HSE06+D3(BJ) predicts that C6H11NO5 [P1] (+1.5% uniaxial strain parallel to [010]) has a calculated direct band gap of 6.782 eV. DFT-HSE06 gives C10O10Mn2 [C2/c] (cell parameters taken from C10O10Tc2) a calculated direct band gap of 3.792 eV. M08-SO predicts that CsRbLi2SnO4 [P-1] has a calculated direct band gap of 6.938 eV. rVV10 gives carbon dioxide [Pnma] a calculated direct band gap of 6.355 eV. r2SCAN+D3(BJ) predicts that silane [C2/c] (at a pressure of 6 GPa) has a calculated direct band gap of 5.661 eV. DFT-PBEsol gives MgIn2HfO6 [R-3] (-0.5% uniaxial strain parallel to [1-100]) a calculated direct band gap of 2.627 eV. DFT-r2SCAN predicts that aluminum niobate [Cmcm] has a calculated direct band gap of 4.028 eV. DFT-PBEsol gives thortveitite-type zinc pyrovanadate ([010], [100] shear strain component = +1.8%) (remark: doubtful: it relaxed to a cell whose proportions differ from the given one's by over 8%) a calculated direct band gap of 2.112 eV. DFT-HSE06 predicts that ordered Cd0.5Zn0.5Se0.875Te0.125 [P3m1] ([11-20], [0001] shear strain component = +4.5%) has a calculated direct band gap of 0.739 eV, an E_strained − E_unstrained of 2.792 meV atom⁻¹ and a shear stress τ of 0.738 GPa. evGW0@PBEsol gives beta-acetonitrile (C2H3N) (at a pressure of 4 GPa) a calculated direct band gap of 10.12 eV. DFT (LDA) gives Al2Se3S2 [Cm] (cell parameters taken from In2Se3S2) a calculated direct band gap of 1.263 eV. DFT-HSE06 gives layered perovskite strontium pyroniobate [Cmc21] (-1% uniaxial strain parallel to [100]) a calculated direct band gap of 4.463 eV. In the lab, unstrained Sr2Nb2O7 ((110) layered perovskite, Cmc21) shows a band gap of 4.1 eV. rMGGAC gives ordered Mg0.5Cd0.5S [P-4m2] a calculated direct band gap of 3.234 eV. HSEsol gives ordered Mg0.5Zn0.25Hg0.25S0.25Se0.75 [Pm] (at a pressure of 4 GPa) a calculated direct band gap of 1.920 eV. M06 gives Pb3Zn3Se4Te2 [P3m1] a calculated direct band gap of 1.689 eV. DFT-r2SCAN predicts that RaSrSTe [R3m] has a calculated direct band gap of 2.550 eV.